DFT results

| compound | symmetry | system | functional | remark | result |
|---|---|---|---|---|---|
| SiO2 (amorphous, surface OH: 4.1 nm⁻²) | - | band of the bend of OH bonded to Si (the highest in wavenumber of 3 such; one mode per cell) at the reacting site after the step O-H* + O-MoOCl3* → (O)2MoOCl2* + HCl (earlier: MoOCl4 binds at O-H and loses Cl as HCl), 1.5 nm² per periodic cell | rev-vdW-DF2 | not checked against measurements; one small patch, and a learned potential made the glass; the product may have lower forms | infrared intensity per cell for polarization perpendicular to the surface 2.7 km/mol |
| an extra Ni atom in amorphous Y2Si2O7 | - | charge +1, Fermi level at mid-gap, mean over cells' lowest sites | PBEsol on r2SCAN geometries | not checked against measurements; a learned potential made the glass | incorporation energy with respect to bulk Ni 1.83 eV; insertion energy relative to an isolated Ni atom -3.63 eV |
| sapphire (Al2O3) | - | pair made of a Cl dopant on an O site and a Ga dopant on an Al site, charge +2, spin 1/2, about C1 symmetry, nucleus: O with 3 Al at 1.87 to 2.04 Å and 1 Ga at 2.11 Å, 2.64 Å from the atom with the most spin | DD-PBE0 on HSE06 geometries | the sign means little, as η is near 1 | ¹⁷O quadrupolar coupling constant CQ 2.00 MHz |
| a 2-atom W cluster on Si(100)-(2×1), with one OH and one H on each dimer, and every OH on the same side of the row | - | lowest form found, including any reaction with the surface | r2SCAN+rVV10 | an atom lies within the surface; the lowest form lies wholly beneath the top layer; it reacts with the surface, and a lower structure may well be missing | d_min(W-W) in the cluster 3.26 Å; minimum distance to surface Si atoms 2.39 Å; net Hirshfeld spin moment of the cluster 0.0 Bohr magnetons; adhesion energy from a single-point free-cluster reference at the supported geometry (positive if bound) 9.50 eV |
| parallel bilayer of CdI2-type PbBr2 in AbC CaB stacking | - | sites labeled bottom to top, uppercase for anions and lowercase for cations | rev-vdW-DF2 | not checked against measurements; sensitive to the choice of valence shells | ΔE_stack vs. AbC AbC 77.49 meV per unit cell; vertical distance between the nearest atomic planes of adjacent layers 3.790 Å |
| orthorhombic ZrSi2 | No. 63 | C49, cell axes c < a < b, shear loading in the (010)[100] system with the other stress components held at zero | RPBE | not checked against measurements | engineering shear strain γm corresponding to the stress maximum 17.5 % |
| bare Ir(111) | - | surface Ir atom (bonded to 9 Ir, and to Cl and Mo of the adsorbate; 0.1 Å above the adsorbate-free surface's top heavy atom) beside the adsorbed product of the step MoCl5 → MoCl4* + Cl*, coverage 0.98 per nm² | RPBE ΔSCF on r2SCAN+rVV10 geometries | its lab check passed, but had no case like this; the product may have lower forms | Ir 4f7/2 binding energy (referenced to the Fermi level, calibrated to one measured line) 60.50 eV; Ir 4f7/2 CLS relative to the substrate component -0.31 eV |
| isolated Cr adatom at the A-type step (square microfacet) of Pt(111) | - | - | r2SCAN+rVV10 | this method missed its lab check on metal adatoms; the slab's magnetism may be an artefact | ΔE_ads at the bottom of the step, from the free atom (negative for exothermic adsorption) -4.536 eV |